Calculated properties

With r2SCAN+rVV10, we obtain for a shorted capacitor of polar (Pca21) Hf0.5Zr0.5O2 (111) between Ir(111) electrodes (6 cation planes thick, ordered alloy, fcc Ir strained to fit the film, abrupt single-domain model, polarization counted from cubic fluorite, with 1 O removed for each outermost cation at its top interface, polarized toward the top interface, at the interface that the polarization points toward) (remark: not checked against measurements) an areal density of contacts from the film's Zr to the electrode's Ir of 17.7 per nm², a shortest length of contacts from the film's Zr to the electrode's Ir of 2.52 Å, a mean length of contacts from the film's Zr to the electrode's Ir of 2.93 Å, an areal density of contacts from the film's Hf to the electrode's Ir of 22.1 per nm², a shortest length of contacts from the film's Hf to the electrode's Ir of 2.60 Å and a mean length of contacts from the film's Hf to the electrode's Ir of 3.17 Å.